Simulation summary

r2SCAN gives the Ti-S pair (Ti on Al's site and S off-centre on a vacant Al site) in Al (space group Fm-3m) (108-site supercell, 4.29 Å apart, on lattice sites 3.99 Å apart, sharing no host neighbours, S beside 3 Al) a d_min(S-Al) of 2.37 Å and a distance of the sulfur atom from its nominal lattice position of 0.68 Å.